When Ge3Si5 in No. 115 (+1.2% biaxial strain parallel to (110)) is calculated with PET-OMat-S (machine-learned potential), the strain energy per atom is 2.614 meV per atom and the avg. in-plane stress (+ = tension) is 1.633 GPa.
When LaInSe2 in No. 11 is calculated with hybrid DFT (HSE06), the theoretical Eg^dir is 1.833 eV.